Formula, Space group, System, Method, Remark, Energy of formation [eV per atom], measured
VGaO3, R32, -, DFT-PBEsol, -, -2.10, -
ordered In0.8Ga0.2P, R3m, -, PET-OMat-S (machine-learned potential), -, -0.25, -
BaSr2CdGe4Si, Cm, -, DFT-PBEsol, -, -0.44, -
VCr3Te6, R-3, -, PET-OMat-S (machine-learned potential), -, -0.26, -
ReMoWO9, P3m1, -, DFT-PBEsol, doubtful: it includes the strain energy of another functional's geometry, -1.94, -
Cd2ZnSeTe2, Imm2, -, SevenNet-0 (machine-learned potential), -, -0.53, -
Hf2ZrTi4N7, I4mm, -, DFT-PBE, doubtful: it includes the strain energy of another functional's geometry, -1.90, -
antimony sulfide, C2/m, "two-dimensional structure, 1 layer", PET-OMat-S+D3(BJ) (machine-learned potential), -, -0.29, -
ordered NiGe0.25Si0.75, Amm2, -, DFT-PBEsol, -, -0.45, -
Pt4Se4Te3S, P3m1, -, PET-OMat-S (machine-learned potential), doubtful: it includes the strain energy of another functional's geometry, -0.36, -
Li2ZrRh4Bi, R-3m, -, DFT-PBE, -, -0.47, -
W3VO8, Cm, -, DFT-r2SCAN, doubtful: it includes the strain energy of another functional's geometry, -2.02, -
Cs3TlSn2Cl12, P-4m2, -, r2SCAN+rVV10, -, -1.74, -
Ta3MoSe8, Cm, -, optB88-vdW, doubtful: it includes the strain energy of another functional's geometry, -0.77, -
Ba4ZrSn3P4Cl4, -, sheet, DFT-PBEsol, -, -1.11, -
cesium dihydrogen phosphate, P21/m, -, r2SCAN+D3(BJ), doubtful: it includes the strain energy of another functional's geometry, -1.99, formation enthalpy = -374 kcal/mol (298 K)
WHfO4, P-421m, -, DFT-r2SCAN, -, -2.75, -
lutetium nickel borocarbide, I4/mmm, -, DFT-PBEsol, doubtful: it includes the strain energy of another functional's geometry, -0.55, -
wurtzite indium nitride, -, -, vdW-DF-C09, doubtful: it includes the strain energy of another functional's geometry, -0.19, "formation enthalpy = -17.6 kJ/mol (wurtzite, 298 K)"
V3Sb2, R-3m, -, DFT-r2SCAN, -, -0.21, -
PbSnSe3, P3m1, -, rev-vdW-DF2, -, -0.37, -
TaV2W3, Cmmm, -, DFT (LDA), -, -0.06, -
Sc3B5AsP7, Pm, -, DFT-r2SCAN, doubtful: it includes the strain energy of another functional's geometry, -0.42, -
TaW2ZrSe8, Pmm2, -, r2SCAN+D3(BJ), -, -0.82, -